Computed values

RPBE at r²SCAN's lattice predicts that S on P's site next to interstitial H in zinc-blende GaP (space group F-43m) (charge 0, C3v symmetry) has a defect bond length d_H-Ga from a single-k-point calculation in the 64-site supercell of 1.647 Å and an average S–Ga bond length (3 bonds of the defect S, 64-site supercell, single k-point) of 2.378 Å.